{"compound": "two-atom system of uncharged Al and S in free space", "system": "lowest electronic state found, classical scattering by the repulsive part of the potential, by centre-of-mass energy", "method": "scalar-relativistic MP2", "remark": "not checked against measurements", "momentum transfer cross-section σmt at a collision energy of 100 eV [Å²]": 2.86, "momentum transfer cross-section σmt at a collision energy of 300 eV [Å²]": 1.51, "momentum transfer cross-section σmt at a collision energy of 1000 eV [Å²]": 0.696, "momentum transfer cross-section σmt at a collision energy of 3000 eV [Å²]": 0.280}
{"compound": "amorphous SiO2 film surface with an areal OH density of 4.1/nm²", "system": "reaction O-H* + Ru(EtCp)(dmpd) → O-Ru(EtCp)* + Hdmpd (Ru(EtCp)(dmpd) = (2,4-dimethylpentadienyl)(ethylcyclopentadienyl)ruthenium) at a full inhibitor layer of acetic acid (bound by AcOH + OH* → C2H3O2* + H2O; 3.4 per nm²), less one molecule per cell,, 1.45 nm² cell, gas at 10 Pa", "method": "transition-state theory on ωB97M-V//r2SCAN+rVV10", "remark": "not checked against measurements; one patch of a glass that a learned potential made; the slab has a lower form; with estimated vibrations", "Arrhenius Ea of the reaction from the adsorbed state at 250 °C [eV]": 1.54, "base-10 logarithm of the unimolecular rate constant from the adsorbed state in s⁻¹ at 250 °C": -1.2, "log10 of the rate constant of the reverse reaction in s⁻¹ at 250 °C": 3.4, "EA (Arrhenius) for volatile product desorption at 250 °C [eV]": 1.26, "log10(k_des/s⁻¹) of the gaseous product at 250 °C": 7.5, "log10 of the probability of reaction per gas-surface collision at 250 °C": -12.7}
{"compound": "polar orthorhombic (Pca21) HfO2 with Al on 3.12% of the cation sites and F on 1.56% of the anion sites", "system": "stress-free, one quasi-random Hf31AlO63F cell, uniform polarization reversal with oxygen crossing the cation planes, through Pbcm", "method": "r2SCAN+rVV10", "remark": "this method missed its lab check; real films switch at far lower fields", "ideal coercive field from the steepest point of the switching energy profile, forward [MV/cm]": 15.3, "theoretical intrinsic coercivity from the steepest slope of the polarization-reversal path, backward [MV/cm]": 15.3}
{"compound": "amorphous ternary oxide containing indium and zinc in a mole ratio of 1 to 5", "system": "Zn atom (bonded to 4 O at 1.93 to 2.01 Å) (the higher in coupling of 2 such), defect-free, quenched sample 1", "method": "HSE06 on r2SCAN geometries", "remark": "such values missed their lab check; a learned potential made the glass", "⁶⁷Zn NQCC (C_Q) [MHz]": 25.3}